Simulation summary

Ca$_{2}$LaAgF$_{8}$ in I4/mmm, No. 139, temperature: 300, mass of: Ag, mass: 300.0 by Boltzmann equation in r2SCAN, with Ag's mass set to 300 -> directionally averaged κ$_{L}$ at 300 K from the r2SCAN phonon BTE with one element's mass altered 2.22 W m⁻¹ K⁻¹, phonon thermal conductivity κ$_{ph}$ in the highest-κ direction at 300 K, from the Boltzmann equation with r2SCAN and a modified mass for one element 2.24 W m⁻¹ K⁻¹, κ$_{lat}$ along the lowest-conductivity axis (T = 300 K, BTE, r²SCAN, mass of one atomic species changed) 2.19 W m⁻¹ K⁻¹, κ$_{lat}$ anisotropy ratio (max/min) at 300 K from the r2SCAN phonon BTE with mass substitution on a single element 1.03, direction-averaged κ$_{L}$ at 300 K without isotope scattering (r2SCAN phonon BTE, modified atomic mass for one element) 2.23 W m⁻¹ K⁻¹, mean relative phonon linewidth at 300 K (BTE, r2SCAN, one element's mass changed) 4.87 %
ordered Mg$_{0.5}$Hg$_{0.5}$Te in I$\bar{4}$2d, No. 122, temperature: 300, mass of: Hg, mass: 24.3 by Boltzmann equation in r2SCAN+rVV10, with Hg's mass set to 24.3 -> directionally averaged κ$_{L}$ at 300 K from the r2SCAN phonon BTE with one element's mass altered 1.86 W m⁻¹ K⁻¹, phonon thermal conductivity κ$_{ph}$ in the highest-κ direction at 300 K, from the Boltzmann equation with r2SCAN and a modified mass for one element 1.93 W m⁻¹ K⁻¹, κ$_{lat}$ along the lowest-conductivity axis (T = 300 K, BTE, r²SCAN, mass of one atomic species changed) 1.73 W m⁻¹ K⁻¹, κ$_{lat}$ anisotropy ratio (max/min) at 300 K from the r2SCAN phonon BTE with mass substitution on a single element 1.11, direction-averaged κ$_{L}$ at 300 K without isotope scattering (r2SCAN phonon BTE, modified atomic mass for one element) 1.88 W m⁻¹ K⁻¹, mean relative phonon linewidth at 300 K (BTE, r2SCAN, one element's mass changed) 4.57 %
ordered Cd$_{0.75}$Zn$_{0.25}$Te in I$\bar{4}$2m, No. 121, temperature: 300, mass of: Zn, mass: 200.6 by Boltzmann equation in r2SCAN+rVV10, with Zn's mass set to 200.6 -> directionally averaged κ$_{L}$ at 300 K from the r2SCAN phonon BTE with one element's mass altered 3.96 W m⁻¹ K⁻¹, phonon thermal conductivity κ$_{ph}$ in the highest-κ direction at 300 K, from the Boltzmann equation with r2SCAN and a modified mass for one element 4.06 W m⁻¹ K⁻¹, κ$_{lat}$ along the lowest-conductivity axis (T = 300 K, BTE, r²SCAN, mass of one atomic species changed) 3.77 W m⁻¹ K⁻¹, κ$_{lat}$ anisotropy ratio (max/min) at 300 K from the r2SCAN phonon BTE with mass substitution on a single element 1.08, direction-averaged κ$_{L}$ at 300 K without isotope scattering (r2SCAN phonon BTE, modified atomic mass for one element) 4.02 W m⁻¹ K⁻¹, mean relative phonon linewidth at 300 K (BTE, r2SCAN, one element's mass changed) 2.45 %
RuSi$_{2}$ in Cmce, No. 64, temperature: 300, mass of: Ru, mass: 55.8 by Boltzmann equation in r2SCAN, with Ru's mass set to 55.8 -> directionally averaged κ$_{L}$ at 300 K from the r2SCAN phonon BTE with one element's mass altered 24.29 W m⁻¹ K⁻¹, phonon thermal conductivity κ$_{ph}$ in the highest-κ direction at 300 K, from the Boltzmann equation with r2SCAN and a modified mass for one element 25.36 W m⁻¹ K⁻¹, κ$_{lat}$ along the lowest-conductivity axis (T = 300 K, BTE, r²SCAN, mass of one atomic species changed) 23.40 W m⁻¹ K⁻¹, κ$_{lat}$ anisotropy ratio (max/min) at 300 K from the r2SCAN phonon BTE with mass substitution on a single element 1.08, direction-averaged κ$_{L}$ at 300 K without isotope scattering (r2SCAN phonon BTE, modified atomic mass for one element) 25.80 W m⁻¹ K⁻¹, mean relative phonon linewidth at 300 K (BTE, r2SCAN, one element's mass changed) 0.31 %
CdI2-type PtSe$_{2}$, temperature: 300, mass of: Pt, mass: 79.0 by Boltzmann equation in r2SCAN+rVV10, with Pt's mass set to 79 (remark: without scattering by electrons) -> directionally averaged κ$_{L}$ at 300 K from the r2SCAN phonon BTE with one element's mass altered 35.23 W m⁻¹ K⁻¹, phonon thermal conductivity κ$_{ph}$ in the highest-κ direction at 300 K, from the Boltzmann equation with r2SCAN and a modified mass for one element 50.93 W m⁻¹ K⁻¹, κ$_{lat}$ along the lowest-conductivity axis (T = 300 K, BTE, r²SCAN, mass of one atomic species changed) 3.82 W m⁻¹ K⁻¹, κ$_{lat}$ anisotropy ratio (max/min) at 300 K from the r2SCAN phonon BTE with mass substitution on a single element 13.32, direction-averaged κ$_{L}$ at 300 K without isotope scattering (r2SCAN phonon BTE, modified atomic mass for one element) 38.06 W m⁻¹ K⁻¹, BTE-calculated LTC along the a axis at 300 K using r2SCAN with one element assigned a different mass 50.93 W m⁻¹ K⁻¹
ordered Hf$_{0.5}$Ti$_{0.5}$O$_{2}$ in P2$_{1}$2$_{1}$2, No. 18, temperature: 300, mass of: Ti, mass: 148.6 by Boltzmann equation in r2SCAN, with Ti's mass set to 148.6 -> directionally averaged κ$_{L}$ at 300 K from the r2SCAN phonon BTE with one element's mass altered 4.81 W m⁻¹ K⁻¹, phonon thermal conductivity κ$_{ph}$ in the highest-κ direction at 300 K, from the Boltzmann equation with r2SCAN and a modified mass for one element 5.56 W m⁻¹ K⁻¹, κ$_{lat}$ along the lowest-conductivity axis (T = 300 K, BTE, r²SCAN, mass of one atomic species changed) 3.64 W m⁻¹ K⁻¹, κ$_{lat}$ anisotropy ratio (max/min) at 300 K from the r2SCAN phonon BTE with mass substitution on a single element 1.53, direction-averaged κ$_{L}$ at 300 K without isotope scattering (r2SCAN phonon BTE, modified atomic mass for one element) 4.83 W m⁻¹ K⁻¹, mean relative phonon linewidth at 300 K (BTE, r2SCAN, one element's mass changed) 2.89 %
ordered ZnTe$_{0.5}$S$_{0.5}$ in I$\bar{4}$2d, No. 122, temperature: 300, mass of: S, mass: 127.6 by Boltzmann equation in r2SCAN, with S's mass set to 127.6 -> directionally averaged κ$_{L}$ at 300 K from the r2SCAN phonon BTE with one element's mass altered 14.17 W m⁻¹ K⁻¹, phonon thermal conductivity κ$_{ph}$ in the highest-κ direction at 300 K, from the Boltzmann equation with r2SCAN and a modified mass for one element 14.24 W m⁻¹ K⁻¹, κ$_{lat}$ along the lowest-conductivity axis (T = 300 K, BTE, r²SCAN, mass of one atomic species changed) 14.03 W m⁻¹ K⁻¹, κ$_{lat}$ anisotropy ratio (max/min) at 300 K from the r2SCAN phonon BTE with mass substitution on a single element 1.01, direction-averaged κ$_{L}$ at 300 K without isotope scattering (r2SCAN phonon BTE, modified atomic mass for one element) 14.64 W m⁻¹ K⁻¹, mean relative phonon linewidth at 300 K (BTE, r2SCAN, one element's mass changed) 0.79 %
cubic Mg$_{2}$Ge, temperature: 300, grain: 50, mass of: Ge, mass: 300.0 by Boltzmann equation in r2SCAN, with Ge's mass set to 300 -> directionally averaged κ$_{L}$ at 300 K from the r2SCAN phonon BTE with one element's mass altered 7.25 W m⁻¹ K⁻¹, phonon thermal conductivity κ$_{ph}$ in the highest-κ direction at 300 K, from the Boltzmann equation with r2SCAN and a modified mass for one element 7.25 W m⁻¹ K⁻¹, κ$_{lat}$ along the lowest-conductivity axis (T = 300 K, BTE, r²SCAN, mass of one atomic species changed) 7.25 W m⁻¹ K⁻¹, κ$_{lat}$ anisotropy ratio (max/min) at 300 K from the r2SCAN phonon BTE with mass substitution on a single element 1.00, direction-averaged κ$_{L}$ at 300 K without isotope scattering (r2SCAN phonon BTE, modified atomic mass for one element) 7.88 W m⁻¹ K⁻¹, mean relative phonon linewidth at 300 K (BTE, r2SCAN, one element's mass changed) 1.55 %
ordered Mg$_{0.5}$Zn$_{0.5}$Te in P$\bar{4}$m2, No. 115, temperature: 300, mass of: Zn, mass: 9.0 by Boltzmann equation in r2SCAN+rVV10, with Zn's mass set to 9 -> directionally averaged κ$_{L}$ at 300 K from the r2SCAN phonon BTE with one element's mass altered 14.91 W m⁻¹ K⁻¹, phonon thermal conductivity κ$_{ph}$ in the highest-κ direction at 300 K, from the Boltzmann equation with r2SCAN and a modified mass for one element 15.30 W m⁻¹ K⁻¹, κ$_{lat}$ along the lowest-conductivity axis (T = 300 K, BTE, r²SCAN, mass of one atomic species changed) 14.11 W m⁻¹ K⁻¹, κ$_{lat}$ anisotropy ratio (max/min) at 300 K from the r2SCAN phonon BTE with mass substitution on a single element 1.08, direction-averaged κ$_{L}$ at 300 K without isotope scattering (r2SCAN phonon BTE, modified atomic mass for one element) 15.64 W m⁻¹ K⁻¹, mean relative phonon linewidth at 300 K (BTE, r2SCAN, one element's mass changed) 0.95 %
GaSbS$_{4}$ in P2/m, No. 10, temperature: 300, mass of: Ga, mass: 114.8 by Boltzmann equation in r2SCAN+rVV10, with Ga's mass set to 114.8 -> directionally averaged κ$_{L}$ at 300 K from the r2SCAN phonon BTE with one element's mass altered 4.89 W m⁻¹ K⁻¹, phonon thermal conductivity κ$_{ph}$ in the highest-κ direction at 300 K, from the Boltzmann equation with r2SCAN and a modified mass for one element 6.70 W m⁻¹ K⁻¹, κ$_{lat}$ along the lowest-conductivity axis (T = 300 K, BTE, r²SCAN, mass of one atomic species changed) 1.67 W m⁻¹ K⁻¹, κ$_{lat}$ anisotropy ratio (max/min) at 300 K from the r2SCAN phonon BTE with mass substitution on a single element 4.00, direction-averaged κ$_{L}$ at 300 K without isotope scattering (r2SCAN phonon BTE, modified atomic mass for one element) 4.91 W m⁻¹ K⁻¹, mean relative phonon linewidth at 300 K (BTE, r2SCAN, one element's mass changed) 3.40 %
tetragonal Y5AuTe4 in I4/m, temperature: 300, mass of: Au, mass: 127.6 by Boltzmann equation in r2SCAN+rVV10, with Au's mass set to 127.6 (remark: without scattering by electrons; metallic, and in good metals electrons carry most of the heat; the lattice part leaves out scattering by electrons, so may be too high) -> directionally averaged κ$_{L}$ at 300 K from the r2SCAN phonon BTE with one element's mass altered 11.03 W m⁻¹ K⁻¹, phonon thermal conductivity κ$_{ph}$ in the highest-κ direction at 300 K, from the Boltzmann equation with r2SCAN and a modified mass for one element 15.13 W m⁻¹ K⁻¹, κ$_{lat}$ along the lowest-conductivity axis (T = 300 K, BTE, r²SCAN, mass of one atomic species changed) 8.99 W m⁻¹ K⁻¹, κ$_{lat}$ anisotropy ratio (max/min) at 300 K from the r2SCAN phonon BTE with mass substitution on a single element 1.68, direction-averaged κ$_{L}$ at 300 K without isotope scattering (r2SCAN phonon BTE, modified atomic mass for one element) 11.23 W m⁻¹ K⁻¹, BTE-calculated LTC along the a axis at 300 K using r2SCAN with one element assigned a different mass 8.99 W m⁻¹ K⁻¹
ordered Hf$_{0.5}$Zr$_{0.5}$O$_{2}$ in P2$_{1}$/c, No. 14, temperature: 300, grain: 20, mass of: Hf, mass: 91.2 by Boltzmann equation in r2SCAN, with Hf's mass set to 91.2 -> directionally averaged κ$_{L}$ at 300 K from the r2SCAN phonon BTE with one element's mass altered 17.22 W m⁻¹ K⁻¹, phonon thermal conductivity κ$_{ph}$ in the highest-κ direction at 300 K, from the Boltzmann equation with r2SCAN and a modified mass for one element 21.20 W m⁻¹ K⁻¹, κ$_{lat}$ along the lowest-conductivity axis (T = 300 K, BTE, r²SCAN, mass of one atomic species changed) 15.06 W m⁻¹ K⁻¹, κ$_{lat}$ anisotropy ratio (max/min) at 300 K from the r2SCAN phonon BTE with mass substitution on a single element 1.41, direction-averaged κ$_{L}$ at 300 K without isotope scattering (r2SCAN phonon BTE, modified atomic mass for one element) 17.38 W m⁻¹ K⁻¹, mean relative phonon linewidth at 300 K (BTE, r2SCAN, one element's mass changed) 1.95 %
PtSnO$_{4}$ in I4$_{1}$md, No. 109, temperature: 300, mass of: Sn, mass: 195.1 by Boltzmann equation in r2SCAN, with Sn's mass set to 195.1 -> directionally averaged κ$_{L}$ at 300 K from the r2SCAN phonon BTE with one element's mass altered 17.99 W m⁻¹ K⁻¹, phonon thermal conductivity κ$_{ph}$ in the highest-κ direction at 300 K, from the Boltzmann equation with r2SCAN and a modified mass for one element 22.41 W m⁻¹ K⁻¹, κ$_{lat}$ along the lowest-conductivity axis (T = 300 K, BTE, r²SCAN, mass of one atomic species changed) 15.78 W m⁻¹ K⁻¹, κ$_{lat}$ anisotropy ratio (max/min) at 300 K from the r2SCAN phonon BTE with mass substitution on a single element 1.42, direction-averaged κ$_{L}$ at 300 K without isotope scattering (r2SCAN phonon BTE, modified atomic mass for one element) 18.48 W m⁻¹ K⁻¹, mean relative phonon linewidth at 300 K (BTE, r2SCAN, one element's mass changed) 0.87 %
Cs$_{2}$Sn$_{2}$O$_{3}$ in Pnma, No. 62, temperature: 300, mass of: Cs, mass: 39.1 by Boltzmann equation in r2SCAN+rVV10, with Cs's mass set to 39.1 -> directionally averaged κ$_{L}$ at 300 K from the r2SCAN phonon BTE with one element's mass altered 1.47 W m⁻¹ K⁻¹, phonon thermal conductivity κ$_{ph}$ in the highest-κ direction at 300 K, from the Boltzmann equation with r2SCAN and a modified mass for one element 2.66 W m⁻¹ K⁻¹, κ$_{lat}$ along the lowest-conductivity axis (T = 300 K, BTE, r²SCAN, mass of one atomic species changed) 0.48 W m⁻¹ K⁻¹, κ$_{lat}$ anisotropy ratio (max/min) at 300 K from the r2SCAN phonon BTE with mass substitution on a single element 5.55, direction-averaged κ$_{L}$ at 300 K without isotope scattering (r2SCAN phonon BTE, modified atomic mass for one element) 1.48 W m⁻¹ K⁻¹, mean relative phonon linewidth at 300 K (BTE, r2SCAN, one element's mass changed) 3.72 %
9R perovskite BaSiO$_{3}$, temperature: 300, mass of: Si, mass: 72.6 by Boltzmann equation in r2SCAN, with Si's mass set to 72.6 -> directionally averaged κ$_{L}$ at 300 K from the r2SCAN phonon BTE with one element's mass altered 3.30 W m⁻¹ K⁻¹, phonon thermal conductivity κ$_{ph}$ in the highest-κ direction at 300 K, from the Boltzmann equation with r2SCAN and a modified mass for one element 4.00 W m⁻¹ K⁻¹, κ$_{lat}$ along the lowest-conductivity axis (T = 300 K, BTE, r²SCAN, mass of one atomic species changed) 2.95 W m⁻¹ K⁻¹, κ$_{lat}$ anisotropy ratio (max/min) at 300 K from the r2SCAN phonon BTE with mass substitution on a single element 1.36, direction-averaged κ$_{L}$ at 300 K without isotope scattering (r2SCAN phonon BTE, modified atomic mass for one element) 3.31 W m⁻¹ K⁻¹, mean relative phonon linewidth at 300 K (BTE, r2SCAN, one element's mass changed) 4.67 %
MgZn2Te3 in Imm2, temperature: 300, mass of: Te, mass: 79.0 by Boltzmann equation in r2SCAN+rVV10, with Te's mass set to 79 -> directionally averaged κ$_{L}$ at 300 K from the r2SCAN phonon BTE with one element's mass altered 10.53 W m⁻¹ K⁻¹, phonon thermal conductivity κ$_{ph}$ in the highest-κ direction at 300 K, from the Boltzmann equation with r2SCAN and a modified mass for one element 11.29 W m⁻¹ K⁻¹, κ$_{lat}$ along the lowest-conductivity axis (T = 300 K, BTE, r²SCAN, mass of one atomic species changed) 10.12 W m⁻¹ K⁻¹, κ$_{lat}$ anisotropy ratio (max/min) at 300 K from the r2SCAN phonon BTE with mass substitution on a single element 1.12, direction-averaged κ$_{L}$ at 300 K without isotope scattering (r2SCAN phonon BTE, modified atomic mass for one element) 10.82 W m⁻¹ K⁻¹, mean relative phonon linewidth at 300 K (BTE, r2SCAN, one element's mass changed) 1.13 %